Computed values

L10 TiAl
functional: r²SCAN0
spin moment of Ti: 1.21 μB

Na2Ti2As2O (#139)
functional: r²SCAN
spin moment of Ti: 0.48 μB

Ti2Ga (#194)
functional: B3LYP
spin moment of Ti: 1.31 μB

Na2Ti2Sb2O (#139)
functional: HSE06
spin moment of Ti: 0.73 μB

half-Heusler TiCoSn
functional: rev-vdW-DF2
spin moment of Ti: 0.00 μB
spin moment of Co: 0.00 μB

TiFe (#221)
functional: PBEsol
spin moment of Ti: 0.00 μB
spin moment of Fe: 0.00 μB

LiTi2O4 spinel
functional: RPBE
spin moment of Ti: 0.00 μB

Pd2TiIn (Fm-3m)
functional: B3LYP
spin moment of Ti: 0.61 μB

half-Heusler TiCoSb
functional: optB86b-vdW
spin moment of Ti: 0.00 μB
spin moment of Co: 0.00 μB

TiMn2 Laves phase
functional: r²SCANh
spin moment of Ti: 0.76 μB
spin moment of Mn: 3.67 μB

B19 TiPd (Pmma)
functional: RPBE
spin moment of Ti: 0.00 μB

B19 TiPt (Pmma)
functional: revPBE+D3
spin moment of Ti: 0.00 μB

Ti5Ge3 (#193)
functional: AM05
spin moment of Ti: 0.00 μB

corundum-type Ti2O3 (#167)
functional: optB86b-vdW
spin moment of Ti: 0.00 μB

half-Heusler TiNiSb
functional: r²SCAN0
spin moment of Ti: 0.88 μB

beta-Ti3Au (Pm-3n)
functional: vdW-DF2
spin moment of Ti: 0.00 μB